Calculated properties

Task: estimate the PBEsol result for tetragonal MoSi2(110) ∥ Ru(0001) coincidence interface with Sb on an Si site (1 solute per 1.24 nm², 7:19 surface unit cell match, twist angle 4.2°, Ru strain 1.6% and 1.3%) (remark: not checked against measurements; an idealized interface, with no sites tried inside the Ru).
Answer: impurity segregation energy at the most favourable site with respect to a substitutional lattice site in bulk MoSi2 (negative = exothermic) -0.46 eV

Task: estimate the r²SCAN molecular dynamics result for one impact of a neutral 25 eV F atom on (100)-oriented Si slab with a 2×1 reconstruction and every dimer atom singly terminated by F (impinging normally, impact parameters 1.31 Å (Si, 2.5 Å below the top) and 0.63 Å (Si, 3.9 Å below the top), slab 0 K, depth below the host's uppermost atom, negative if above) (remark: one trajectory, not a mean).
Answer: projectile nearest-neighbour distance after 542.8 fs 1.70 Å

Task: estimate the HSE06 on r²SCAN geometries result for an O atom (bonded to 3 In and 1 Zn; 3.09 Å from the defect) at an O vacancy holding two H (charge +2; as one H on metal and a hydroxyl; the missing O was bonded to 3 In; nearest metals In at 1.9 Å, In at 2.2 Å, In at 2.7 Å, In at 3.1 Å and In at 3.3 Å) in amorphous indium zinc oxide with an atomic In:Zn ratio of 5:1 (remark: such values missed their lab check; a learned potential made the glass).
Answer: ¹⁷O NMR quadrupolar coupling parameter C_Q -1.39 MHz

Q: What does ωB97X-D3(BJ) give for the reactant complex of the gas-phase abstraction Al(CH3)2Cl + CF3 → Al(CH2)(CH3)Cl + CHF3 (doublet)?
A: The C-H bond length (bond that breaks during the reaction) is 1.10 Å, the Mayer bond order of the C–H bond broken in the reaction is 0.93, the C–H distance (bond formed in the reaction) is 3.32 Å and the Mayer bond order (MBO) of the C–H bond created during the reaction is 0.00.

Q: What does ωB97X-D3(BJ) give for gaseous S(OiPr)2⁺ (doublet, cation of: diisopropoxosulfur)?
A: The Hirshfeld charge on S is 0.50 e, the Hirshfeld charge on each isopropoxo ligand is 0.25 e, the net Hirshfeld spin population at the S site is 0.61, the lowest Hirshfeld spin population on one isopropoxo ligand is 0.18 and the highest Hirshfeld spin population on one isopropoxo ligand is 0.22.

Task: estimate the optB88-vdW//rev-vdW-DF2 result for the reaction CO2* → CO* + O* on Si-terminated ZrSi2(021) (axes c < a < b) (remark: not checked against measurements).
Answer: reaction energy with each species adsorbed separately -1.20 eV

Q: What does HSE06//r²SCAN+rVV10 give for HBr-treated Al2O3(1-102) (alpha phase, bare before treatment, 0.8 molecules adsorbed per nm²) (periodic surface cell, 1.22 nm² in area)?
A: The surface-modification-induced change in vacuum level relative to the electrostatic potential at the slab center is 0.56 eV.

Task: estimate the RPBE on r²SCAN geometries result for Nb migration by the vacancy mechanism in TaSi2 (P6222) (on Ta's site, paired with a vacancy of Ta) (remark: not checked against measurements; an upper bound; activation energies built on it missed their lab check).
Answer: migration barrier E_m (∥ [001]) 5.28 eV, E_m (3D), upper bound 5.30 eV and maximum saddle-point energy of the dopant-moving jumps, with the lowest dopant–vacancy pair as zero 5.09 eV

Task: estimate the HSE06 on r²SCAN geometries result for an O atom (bonded to 3 In and 1 Ga; 2.39 Å from the defect) at interstitial H (charge -1; as a hydroxyl; nearest metals In at 2.6 Å, In at 2.7 Å, In at 2.8 Å, Zn at 3.2 Å and In at 3.2 Å) in amorphous indium gallium zinc oxide with an atomic ratio of In:Ga:Zn = 4:1:1 (remark: such values missed their lab check; a learned potential made the glass; it may ionize in a larger cell; metals trap two of the electrons, and in HSE06 such forms are almost never as stable as charge +1).
Answer: ¹⁷O NMR quadrupolar coupling parameter C_Q -5.02 MHz

Q: What does HSE06 on r²SCAN geometries give for an In atom (bonded to 6 O; 3.78 Å from the defect) at an O vacancy holding one H (charge +1; as H on metal; the missing O was bonded to 2 In and 2 Ga; nearest metals In at 2.1 Å, Ga at 2.2 Å, Ga at 2.4 Å, In at 2.5 Å and Zn at 2.9 Å) in amorphous indium gallium zinc oxide with an atomic ratio of In:Ga:Zn = 2:3:1 (remark: such values missed their lab check, which had only other elements; a learned potential made the glass)?
A: The indium-115 quadrupolar coupling C_Q is -136 MHz.

Q: What does r²SCAN on HSE06 geometries give for vanadium at the germanium position in rutile GeO2 (charge -1, spin 1, about D2h symmetry, nucleus: Ge with 6 O at 1.84 to 1.92 Å, 3.44 Å from the atom with the most spin, mean of 4 alike)?
A: The e²qQ/h of ⁷³Ge is 23.0 MHz and the Voronoi atomic spin population ρ is 0.004 electrons.

Q: What does optB86b-vdW on r²SCAN geometries give for vacancy-assisted platinum migration in W (Pm-3n) (on the W sublattice, in a pair with one W vacancy) (remark: not checked against measurements)?
A: The activation energy for migration in three dimensions is 3.39 eV, the maximum saddle-point energy of the dopant-moving jumps, with the lowest dopant–vacancy pair as zero is 2.81 eV and the binding energy of the solute–vacancy pair (positive values mean binding) is 0.38 eV.

Q: What does DD-RSH-CAM + a hydrogenic model with r²SCAN's band mass give for bismuth at the sulfur position in galena (PbS) (Fm-3m) (remark: spin-orbit coupling matters here, and is left out; this method missed its lab check)?
A: The acceptor ionization energy (0/-) is 0.00 eV and the (0/-) level's depth below the conduction band minimum is 0.59 eV.

Task: estimate the r²SCAN ΔSCF result for a Ta atom (bonded to 5 N at 1.97 to 2.53 Å; 2.0 Å from the defect's centre; in the electrode's outer plane) at an O vacancy (2.0 Å into the monoclinic HfO2(001) from the electrode's outer plane) in a stack of monoclinic HfO2(001) film with TaN(001) top and bottom electrodes (remark: atoms' shifts narrowly missed their lab check; one small model of the interface; the stack has a lower, rebuilt form; atoms move off their sites).
Answer: Ta 4f CLS vs. the same atom with the defect absent -0.05 eV

Q: What does G0W0@ωB97X-D3(BJ)//ωB97X-D3(BJ) give for gaseous Mo(CO)4(CNMe) (name: tetracarbonyl(methyl isocyanide)molybdenum) (remark: not checked against measurements)?
A: The vertical ionization energy from occupied level 13 (counted from the HOMO, degenerate levels as one) is 18.1 eV, the vertical ionization energy from occupied level 14 (counted from the HOMO, degenerate levels as one) is 18.6 eV, the vertical ionization energy from occupied level 15 (counted from the HOMO, degenerate levels as one) is 18.9 eV, the vertical ionization energy from occupied level 16 (counted from the HOMO, degenerate levels as one) is 25.4 eV, the vertical ionization energy from occupied level 17 (counted from the HOMO, degenerate levels as one) is 30.3 eV and the vertical ionization energy from occupied level 18 (counted from the HOMO, degenerate levels as one) is 33.3 eV.

Q: What does rev-vdW-DF2 give for SiH3CH3 on the Si-terminated (112) surface of tetragonal WSi2 bearing 9.6 CO species per nm² (slab area 1.24 × 10⁻¹⁴ cm² per cell) (remark: this method missed its lab check on clean surfaces; the surface itself rearranges; the layer rearranges into a lower form than its reference; the layer has a lower arrangement that the search missed; the search may have missed a lower arrangement of the layer; may include a further rebuilding of the surface; the layer is metastable)?
A: The adsorption energy, with more negative values meaning stronger binding is -0.38 eV and the adsorption energy difference from the bare surface (positive if weaker) is -0.07 eV.